Calculated properties

compound; symmetry; case; theory; remark; result
zircon-type ZrSiO4; -; Li incorporated on the Si sublattice, chemical potentials referenced to the elemental phases; r2SCAN with HSE06 band edges; "an unsure finite-size correction; not checked against measurements"; "defect formation enthalpy with the Fermi energy at midgap 6.14 eV; favoured charge state with the Fermi energy at the middle of the band gap -3 e"
a bilayer of GaSe-type Ga2SSe (Se-Ga-Ga-S from the bottom) on SnS2 sliding from AbC AbbA to AbC BccB stacking; -; sites lettered from the bottom, anions in capitals, strained to a common lattice; r2SCAN+rVV10; not checked against measurements; "interlayer binding energy (in AbC BccB stacking) 15.43 meV/Å²; sliding barrier per unit cell out of AbC BccB stacking 15.09 meV per unit cell; sliding barrier per area (out of AbC BccB stacking) 1.300 meV/Å²; sliding barrier out of AbC AbbA stacking 13.30 meV per unit cell"
P-4m2 InAlP2 with 6.8×10²⁰ C atoms/cm³ occupying 6.25% of the Al positions; -; ordered alloy, charge-neutral dopants repeated periodically, cell at the pristine-host r2SCAN lattice, dopant site symmetry m (Cs), spin-orbit omitted; TASK on r2SCAN geometries; "not checked against measurements; another form is close in energy, and other methods may prefer it; other states lie between the host-like edges; the band edge that is followed isn't the host's outermost in this method"; calculated Δ(E_C − E_V) on doping for the host-like band edges 0.012 eV
Si; Fd-3m; interstitial Si at the Frank partial of vacancy type, Burgers vector 1/3⟨111⟩, line along ⟨110⟩, fault plane (111), core structure: 5/7 ring, with every atom fourfold, one defect per 15.4 Å of line; r²SCAN; -; "separation between the most favourable binding site and the centre of the dislocation core in charge state 0 1.7 angstrom; Voronoi excess volume, before segregation, of its most favourable core site at charge 0 3.0 %"
sublimation 1/2 In2(CH2SiMe3)4(dmae)2(s) → InC12H32NOSi2(g) (CH2SiMe3 has SMILES C[Si](C)(C)[CH2-]); -; 2 formula units per primitive cell of the C2/c molecular crystal; PBE0-D4//rev-vdW-DF2; the same calculation in rev-vdW-DF2 missed its lab check on differences between like compounds; "energy of sublimation in the static-lattice approximation 146.5 kJ/mol; Δ_subH at 298 K (approximated by static Δ_subE − 2RT) 141.6 kJ/mol"
hydroxylated β-Ga2O3(010) surface (5.8 terminal OH nm⁻², 5.8 bridging OH nm⁻²); -; "reaction O-Sn(OMe)3* + H2O → O-Sn(OH)(OMe)2* + MeOH (co-reactant's ligand exchange; following O-H* + Sn(OMe)4 → O-Sn(OMe)3* + MeOH; the grafted Sn is bonded to two O and one OH of the surface), 1.37 nm² surface cell"; r2SCAN+rVV10; -; "d(H–O) at the TS (bond formed) 1.21 angstrom; d(Sn–O) at the TS (bond formed) 2.25 angstrom; R(O-H) in the transition-state geometry, bond broken 1.18 angstrom; R(Sn-O) in the transition-state geometry, bond broken 2.23 angstrom; lower bound on the size of the imaginary frequency along the reaction coordinate at the TS 584 cm^-1"
NiCl2(10-14); -; ligand transfer Cl* + Zn(CH3)2 → CH3* + ZnCl(CH3), which hands CH3 to a top Ni atom (originally bonded to 5 Cl), 1.44 nm² surface cell; r2SCAN+rVV10; "this method missed its lab check on barriers; a lower path may exist; its electronic state is in doubt; no saddle was found; the product has a lower form"; "E(TS) − E(adsorbed state) 1.98 eV; overall barrier height with desorption, max(E_j − E_i) for state j after state i 1.98 eV"
β-ZrF4(100) plus one ZrF4 formula unit; -; reaction ZrH* + 3 F* → ZrHF3(g) at the added Zr atom (originally bonded to 6 F), 1.54 nm² surface cell; rev-vdW-DF2//r2SCAN+rVV10; not checked against measurements; ΔE_des of the etch product 1.40 eV
rhodium aluminide (RhAl); Pm-3m, no. 221; Pd incorporated on the Al sublattice; PBEsol on r2SCAN geometries; "not checked against measurements; may not be converged with the cell's size"; Pd impurity formation energy, referenced to bulk Pd and bulk Al 1.88 eV
P vacancy point defect near the junction of GaAs(001) and In0.5Ga0.5P lattice-coherent with it in the plane; -; 3.5 angstroms inside the In0.5Ga0.5P from interface 1, at a site with 2 Ga and 2 In bonds; HSE; "one site in one model; this method missed its lab check"; "(0/-1) charge transition level above the VBM of In0.5Ga0.5P 1.20 eV; (0/-1) charge transition level below the CBM of In0.5Ga0.5P 0.56 eV"
SiH3CH3 on Co/Si-terminated CoSi(100) with 4.3 preadsorbed PF3 per nm²; -; surface cell area 1.17 nm²; rev-vdW-DF2; "this method missed its lab check on clean surfaces; it may split as it lands"; weakening of adsorption relative to the clean surface (positive if weaker) 0.10 eV
an extra Mo atom in densified amorphous SiO2; -; Fermi level at mid-gap; r2SCAN+rVV10 on r2SCAN geometries; "not checked against measurements; the glass is a bond-switching model"; lowest-energy charge state 1 e
reaction Al(EtCp)(CH3)2* → Al(CH3)2* + (EtCp)* on Al/Ni-terminated NiAl(110); -; -; rev-vdW-DF2; "this method missed its lab check; an adsorbate's ring lies on the surface, and has nearly left its metal; no saddle was found on the path"; E_a along the proposed path (from the adsorbed reactant) 0.00 eV
copper (Cu); Fm-3m, no. 225; Bi_Cu at the 60° 1/2⟨110⟩ dislocation, 1/2⟨110⟩(111) slip system, dislocation line along ⟨110⟩, one defect every 7.6 Å along the dislocation; GGA-PBEsol; the same calculation in r2SCAN missed its lab check; defect–dislocation interaction energy, with attraction counted as positive 0.74 eV
gaseous BeI2; -; name: beryllium diiodide; G0W0@ωB97X-D3(BJ)//ωB97X-D3(BJ); -; BE of occupied level 1 (levels counted from the highest, degeneracies grouped) 10.2 eV
hydroxylated α-Al2O3(0001) surface with 15.3 bridging OH groups per nm²; -; "band of the bend of CH bonded to two C and Ru (mixed with the bend of OH bonded to two Al; the 5th highest in wavenumber of 5 such; 5 modes per cell) at the reacting site after the step O-H* + Ru(EtCp)2 → O-Ru(EtCp)* + EtCpH, cell area 1.4 nm²"; r2SCAN+rVV10; the product may have lower forms; fraction of the band's vibrational character from the assigned motion 58 %
atomic H coadsorbed with a pre-existing Cl adlayer (11.4 atoms nm⁻²) on Al-terminated Al3Ti(110); -; surface cell area 1.4 nm²; rev-vdW-DF2; "the surface itself rearranges; the layer rearranges into a lower form than its reference; an adsorbed state may be short-lived; the layer has a lower arrangement that the search missed; may include a further rebuilding of the surface"; "d_min(H–Al), adsorbate H to surface Al 1.80 angstrom; d_min(H–Ti), adsorbate H to surface Ti 1.88 angstrom"
reaction Rh(EtCp)(chd)* → Rh(cyclo[CH2CHCHCHCHCH])(EtCp)* + H* on Rh(211) precovered with 7.3 CO per nm²; -; 1.78 nm² cell, chd: 1,3-cyclohexadiene; rev-vdW-DF2; "this method missed its lab check on clean surfaces' barriers; the barrier may be far too high, as the path may not begin at the reactant's lowest pose; the barrier may be too low, as DFT didn't follow the whole path"; "activation energy from the adsorbed reactant 1.74 eV; apparent activation energy relative to the gas-phase reactant -0.97 eV"
amorphous In-Zn mixed oxide with a molar In-to-Zn ratio of 1:3; -; Zn atom (bonded to 4 O at 1.93 to 2.10 Å), defect-free, melt-quenched sample 7; HSE06 on r2SCAN geometries; "such values missed their lab check; a learned potential made the glass"; ⁶⁷Zn quadrupolar coupling constant C_Q -23.7 MHz
isolated system of one neutral tantalum atom and one neutral lead atom; -; Φ = V/V_C, with V_C the bare-nucleus Coulomb repulsion, lowest electronic state found; scalar-relativistic r2SCAN; "not checked against measurements; lacks spin-orbit coupling, which matters here"; "screening function at an interatomic distance of 2 Å 7.35e-05; screening function at an interatomic distance of 2.2 Å -6.41e-06; screening function at an interatomic distance of 2.4 Å -4.73e-05"
amorphous HfO2 on amorphous In3GaZn2O8; -; "Zn atom (bonded to 3 O at 1.81 to 1.94 Å; 2.4 Å from the defect's centre; 1.7 Å into the amorphous In3GaZn2O8 from the interface) at an O vacancy (charge +2; 0.1 Å into the amorphous HfO2 from the interface) in a stack"; HSE; "one small model of the interface; includes a wider rearrangement of the stack; atoms move off their sites"; q_IAO(Zn) in the ground state 1.51 e
Ta_Hf at the 180° domain wall on (100) in polar orthorhombic HfO2 (space group Pca2_1); -; tetragonal distortion reversed and polar layers not offset, charge +1, defect at fractional (0, 0, 0) of the non-polar parent cell, one defect per 51 Å² of wall, wall migrating with O moving across the cation plane; HSE06 on r2SCAN+rVV10 geometries; not checked against measurements; energy barrier for moving the defect-free domain wall over the same wall area 0.097 eV
short-circuited W(110)/Hf0.5Zr0.5O2(001)/W(110) capacitor with a polar Pca2_1 film; -; 8 cation layers thick, ordered cation sublattice, bcc W matched to the film's in-plane cell, single-domain model with abrupt interfaces, polarization taken relative to cubic fluorite, polarization pointing upward, one added O between cation layers 6 and 7 from the bottom, 1 O per 79 Å², neutral supercell, layer indices from the interface at the tail of P; r2SCAN+rVV10; "not checked against measurements; the added atom left the layer that it was put in"; "energy shift of the bands in cation layer 7 upon defect formation (E_F set to zero) 0.22 eV; energy shift of the bands in cation layer 8 upon defect formation (E_F set to zero) -0.11 eV"
elementary step CH3OH* → CH2OH* + H* on the Si-terminated ZrSi2(021) surface, axes c < a < b; -; -; optB88-vdW//rev-vdW-DF2; the same calculation in rev-vdW-DF2 missed its lab check; "activation energy from the adsorbed reactant 1.53 eV; apparent activation energy relative to the gas-phase reactant 0.76 eV"